Calculated properties

Within r2SCAN with HSE06's shift, amorphous Ge13Te60Se27 (remark: a learned potential made the glass; this method failed a lab check: Tauc gap, between like materials) is found to have a calculated Tauc gap of 0.831 eV.

Within r2SCAN with HSE06's shift, amorphous HfSiLaOxNy (Hf:Si:La = 64:29:7, O:N = 88:12) (remark: a learned potential made the glass) is found to have a calculated Tauc gap of 4.56 eV and a refractive index at 633 nm of 1.978.